Simulation summary

According to rev-vdW-DF2, monolayer H-MoTe2 on a polar monolayer of CuInP2S6 (√3×√3 on 1×1 cells, rotated by 30°, the polar layer strained to fit, the polar layer's dipole away from H-MoTe2, which lies on its side without the Cu) (remark: not checked against measurements) has a valence band offset (H-MoTe2's edge minus the polar layer's) of 1.250 eV, a valence band edge of H-MoTe2 relative to the vacuum below the polar layer of -4.758 eV, a conduction band offset (H-MoTe2's edge minus the polar layer's) of 0.749 eV and a conduction band edge of H-MoTe2 relative to the vacuum below the polar layer of -3.603 eV.